At the PBEsol on HSE06 geometries level, C on Al's site next to a vacancy of Al in alpha-Al2O3 in R-3c (charge +2, spin 2, about C1 symmetry, nucleus: Al with 6 O at 1.82 to 2.05 Å, 1.89 Å from the atom with the most spin) (remark: the ground state is unsure) shows a ²⁷Al CQ of -3.64 MHz and a spin-up minus spin-down electron count in the atom's Voronoi cell of -0.004 electrons.
At the DFT (PBEsol) level, the band of the twist of SiH2 bonded to two Si (one mode per cell) at the reacting site before the step H* + H* → H2(g) (with both atoms from the first of two neighbouring top atoms that aren't dimerised (SiH-H and GeH-H); each site atom also has an outer H) on (2×1) phase of H-covered Si(001) (2.4 nm² cell) (remark: not checked against measurements) shows an IR band intensity per simulation cell (electric field along the surface normal) of 0.0 km/mol.
At the r2SCAN+rVV10//rev-vdW-DF2 level, the reaction Al(acac)(CH3)* → Al(CH3)* + acac* on Al/Co-terminated CoAl(110) (acac: acetylacetonate) (remark: the same calculation in rev-vdW-DF2 missed its lab check; the program warned about an electronic state; the saddle has no imaginary mode on a rigid slab; DFT didn't follow the whole path; the slab's lower magnetic state isn't used) shows an activation energy (Ea) relative to the adsorbed reactant state of 0.86 eV.
According to ωB97M-V//r2SCAN+rVV10, the reaction Zr(CF3COO)3* + F* + CF3COOH(g) → Zr(CF3COO)4* + HF(g) at a top Zr atom (originally bonded to 6 F) on beta-ZrF4 (100) (1.54 nm² cell) (remark: not checked against measurements; a state may be metastable) has a ΔE of ligand uptake of 0.35 eV.
At the HSE06 hybrid DFT level, interstitial C in α-quartz SiO2 in P3221 shows a shortest C–O bond length, q = +4 of 1.27 Å, a shortest C–O bond length, q = +2 of 1.11 Å, a shortest C–O bond length, q = -1 of 1.32 Å and a shortest C–O bond length, q = -2 of 1.42 Å.
According to LAK on r2SCAN geometries, an O atom (bonded to 1 In, 1 Ga and 1 Zn; 3.79 Å from the defect) at interstitial H (charge +1; as a hydroxyl; nearest metals Ga at 2.4 Å, Zn at 2.5 Å, Ga at 2.7 Å, Ga at 3.4 Å and Zn at 3.5 Å) in low-density amorphous InGaZnO4 (5.24 g/cm³) (remark: such values missed their lab check; a learned potential made the glass) has an oxygen-17 quadrupolar coupling C_Q of 5.31 MHz.
At the r2SCAN meta-GGA level, Zr-substituted InGaZnO4 (R3m, 25% of the Ga sublattice, 3.1×10²¹ cm⁻³) (crystal with Ga and Zn in separate layers, periodic array of neutral dopants, at the undoped r2SCAN lattice, no spin-orbit coupling) (remark: the same calculation in HSE06 missed its lab check; the Fermi level is uncertain) shows a Fermi energy referenced to the VBM of 3.851 eV and a shift of the absorption edge to higher energy of 2.107 eV.
At the RPBE on rescaled PBEsol geometries level, adsorbed Cl* on the (0001) facet of ruthenium in P6_3/mmc (unreconstructed, with the B step (close-packed, with a triangular microfacet), on the vicinal (01-19) surface with terraces 10.5 Å wide on average, between A and B steps in turn, one Cl per 8.1 Å of step, with Cl in the terrace's middle, in an hcp hollow, bonded to 3 Ru of the terrace) (remark: not checked against measurements; a single point with large forces left, so relaxing it would change the energy) shows an E − E(most stable terrace site) of 0.09 eV.